First-principles data

Calculations on CuAlSe$_{2}$ (100) [No. 84] (outermost layer half a layer of Cu, subsurface Se, from the bulk band edges) with HSE06 yield an ionization potential of 6.45 eV. With r2SCAN with HSE06 band edges, we obtain for Se vacancy in ThOSe [P4/nmm] (remark: further charges may be stable) a unpaired electrons (charge +2) of 0.00 and a unpaired electrons (charge +1) of 1. Calculations on Sr$_{2}$RhF$_{8}$ (20$\bar{1}$) [No. 12] (outermost layer F, subsurface F and Sr) with r2SCAN yield a moment within spheres of topmost atoms (Rh) of 0.54 μB. Calculations on the silicon–vacancy complex (Si$_{Ga}$–V$_{In}$) in CuAu-type In$_{0.5}$Ga$_{0.5}$As (ordered alloy phase) with HSE06 (remark: Si_Ga–v_In can rearrange into a lower defect; shallow levels aren't counted) yield a highest stable charge of 0 e. With r2SCAN+rVV10, we obtain for a neutral Sb vacancy in SrSn3Sb4 [Pnma] (site 4c at 0.07 0.25 0.97, Sb-rich) a formation energy of 1.35 eV. With r2SCAN with HSE06 band edges, we obtain for a vacancy on the cesium sublattice (V$_{Cs}$) in Cs$_{3}$ZnH$_{5}$ [No. 140] (Wyckoff site 8h, x = 0.18, y = 0.68, z = 0, in equilibrium with the competing phases the compound would decompose into) (remark: further charges may be stable) a formation energy with Fermi level in mid gap of 1.54 eV. Calculations on a vacancy on the oxygen sublattice (V$_{O}$) in SI$_{2}$O$_{6}$ [No. 15] (Wyck. 8f, x/a = 0.22, y/b = 0.49, z/c = 0.14) with DD-RSH-CAM yield a transition level above valence band (0/-1) of 2.46 eV, a transition level below conduction band (0/-1) of 1.49 eV, a transition level above valence band (-1/-2) of 3.13 eV and a transition level below conduction band (-1/-2) of 0.81 eV. With r2SCAN+rVV10, we obtain for SbN$_{2}$F$_{5}$ (011) [No. 71] (outermost layer F, subsurface F and SbF, from the bulk band edges) an electron affinity of 5.76 eV. With HSE06, we obtain for the (100) surface of Mg6SiO8 [Fm-3m] (ending in O over Mg4O2, from the bulk band edges) an ionization potential of 6.53 eV. Calculations on a magnesium self-interstitial (Mg$_{i}$) in α-PbO2-type MgF$_{2}$ (at the allowed chemical potentials that minimize its formation energy) with r2SCAN with HSE06 band edges (remark: further charges may be stable) yield a formation energy with Fermi level at valence band top (charge +2) of -11.40 eV. With r2SCAN, we obtain for the (110) surface of Mn2Co21B6 [Fm-3m] (ending in Mn2Co7B2 over Co) a work function of 4.53 eV. With HSE06, we obtain for CuCd$_{2}$InS$_{4}$ (110) [No. 121] (outermost layer CuInS$_{2}$, subsurface S, from the bulk band edges) an ionization potential of 6.01 eV. Calculations on a nitrogen atom occupying a selenium lattice site (N$_{Se}$) in Ba$_{2}$AsSe$_{3}$Br [No. 62] (8d site (0.21, 0.0, 0.42)) with HSE06 yield a transition level above valence band (+1/0) of 0.13 eV, a transition level below conduction band (+1/0) of 2.46 eV, a transition level above valence band (0/-1) of 1.02 eV and a transition level below conduction band (0/-1) of 1.57 eV. Calculations on W on As's site in PbAs2O6 [P-31m] with HSE06 yield a transition level above valence band (+1/0) of 2.10 eV, a transition level below conduction band (+1/0) of 1.76 eV, a transition level above valence band (0/-1) of 3.67 eV and a transition level below conduction band (0/-1) of 0.19 eV. With r2SCAN+rVV10 with HSE06 band edges, we obtain for a magnesium atom occupying a gallium lattice site (Mg$_{Ga}$) in CdGaSbSe [No. 160] (at the allowed chemical potentials that minimize its formation energy) a formation energy with Fermi level at valence band top (charge 0) of 1.65 eV and a formation energy with Fermi level at valence band top (charge -1) of 1.68 eV. Calculations on Li migration by the interstitial mechanism in Y3Al5O12 (garnet, charge +1) with RPA+ on HSE06's orbitals (remark: this method missed its lab check) yield a migration barrier (in all three dimensions) of 0.28 eV.